PBEsol gives orthorhombic W2Mo (space group #63) (remark: without LO-TO splitting) a highest-frequency Γ mode without LO–TO splitting of 255 cm-1.
BEEF-vdW predicts that InGaTe2 (space group I4/mcm) (-0.5% uniaxial strain along [100]) (remark: without LO-TO splitting) has a highest-frequency Γ mode without LO–TO splitting of 214 cm-1.
rev-vdW-DF2 gives tetragonal SrCu2Te2 (space group #139) (uniaxial strain ∥ [100]: +2.4%) (remark: without LO-TO splitting) a highest-frequency Γ mode without LO–TO splitting of 137 cm-1.
PBEsol gives In4BiSb2Se (space group I-42m) (+2% biaxial strain in the (100) plane, other dimensions held) (remark: without LO-TO splitting) a highest-frequency Γ mode without LO–TO splitting of 157 cm-1.
PBEsol gives monoclinic Rb2H2S (space group #15) (remark: without LO-TO splitting) a highest-frequency Γ mode without LO–TO splitting of 4003 cm-1.
PET-OMAD-S (machine-learned potential) predicts that TaAu (space group P4/nmm) (+1.2% uniaxial strain along [100]) (remark: without LO-TO splitting) has a highest-frequency Γ mode without LO–TO splitting of 175 cm-1.
PBEsol gives tetragonal LaLiOSe (space group #129) (remark: without LO-TO splitting) a highest-frequency Γ mode without LO–TO splitting of 480 cm-1.
r²SCAN predicts that trigonal In4NPAs2 (space group #156) (remark: without LO-TO splitting) has a highest-frequency Γ mode without LO–TO splitting of 499 cm-1.